Computed values

Formula	System	Functional	Remark	Result
amorphous SiO2 with 4.1 OH per nm²	reaction O-H* + SiH3(NSi2H6) → O-SiH3* + disilazane (first ligand exchange), 1.45 nm² cell	transition-state theory on r2SCAN+rVV10	this method missed its lab check on barriers; one patch of a glass that a learned potential made	log10 k_ads→TS (k in s⁻¹) at 300 °C 6.6; log10 k_ads→TS (k in s⁻¹) at 400 °C 7.3
otherwise clean Si0.5Ge0.5(001)-(2×1) coherently strained to Si (−2.0% strain)	reaction SiCl3* → SiCl2* + Cl* (decomposition of an adsorbed fragment; the group's Cl moves to a surface Si atom that is two bonds from its site, and its Si atom bonds to a surface Ge atom that is two bonds from its site) at the two atoms of one dimer (Si-SiCl3 and Si-Cl), 2.36 nm² cell	transition-state theory on r2SCAN+rVV10	this method missed its lab check on barriers; a state with two lone dangling bonds may have a lower, spin-polarized form; one random arrangement of the alloy; the reference surface relaxed to a lower form	lg(k/s⁻¹) at 400 °C 7.8; lg(k/s⁻¹) at 600 °C 9.0; lg(k/s⁻¹) at 800 °C 9.8; lg(k/s⁻¹) at 1000 °C 10.3
Si(111), with one H on each top Si atom	etch step (*Si)SiH2F + HF(g) + H2O(g) → *SiH + H2O(g) + SiH2F2(g) (HF breaking the last Si-Si back bond, with H2O as the proton's relay), 1.15 nm² cell	transition-state theory on r2SCAN+rVV10	this method missed its lab check on barriers	log10 of the elementary-step rate constant in s⁻¹ from the adsorbed state at T = 25 °C -6.3; log10 of the elementary-step rate constant in s⁻¹ from the adsorbed state at T = 250 °C 0.5; log10 of the elementary-step rate constant in s⁻¹ from the adsorbed state at T = 600 °C 4.0
H-terminated Si(001)-(2×1) apart from the reaction site, with one subsurface As atom directly below the reaction site	reaction Si2H6(g) → SiH3* + SiH3* (dissociative adsorption) at the two atoms of one dimer (bare Si and bare Si), 2.36 nm² cell	transition-state theory on r2SCAN+rVV10	this method missed its lab check on barriers; a lower path may exist	log10 k_ads→TS (k in s⁻¹) at 800 °C 6.8; log10 k_ads→TS (k in s⁻¹) at 1000 °C 7.7